Simulation summary

crystal  system  method  remark  energy of the reaction-path end point relative to the neutral site and HF at infinite separation [eV]
near-interface oxygen vacancy in a-Al2O3/a-SiO2  6.1 Å into the amorphous SiO2 from interface 1, total charge 0, reaction: among the atoms of Si-Si + HF, a step that breaks F-H and forms Si-H and Si-F  HISS  one path at one site in one model; may include a change elsewhere in the stack; not checked against measurements  -4.56
a regular Al-O bond near the interface of Al2SiO5 on GaN(0001)  1.4 Å into the amorphous Al2SiO5 from interface 1, the Ga face, (0001), of GaN against Al2SiO5, total charge 0, reaction: among the atoms of Al-O + HF, a step that breaks O-H, O-Al, O-Al, Al-F, Al-O and Al-F and forms O-H, Al-O, Al-F and Al-O  HISS  one path at one site in one model; an end point may not be fully relaxed; the path dips below its end; not checked against measurements  0.81
O vacancy in the interface region of SiO2 on relaxed Si0.25Ge0.75(001)  0.1 Å into the Si0.25Ge0.75 from interface 1, total charge 0, reaction: Si-Si + HF → Si-F + H-Si  r2SCAN+rVV10  one path at one site in one model; an end point may not be fully relaxed; the path dips below its end; not checked against measurements  -0.33